{"formula": "Ba3GaAlGe2", "sg": "Imm2", "xc": "r2SCAN meta-GGA", "elastic tensor component C11 [GPa]": 87.2, "elastic tensor component C12 [GPa]": 14.6, "elastic tensor component C13 [GPa]": 17.1, "elastic tensor component C22 [GPa]": 69.5, "elastic tensor component C23 [GPa]": 23.3, "elastic tensor component C33 [GPa]": 62.4}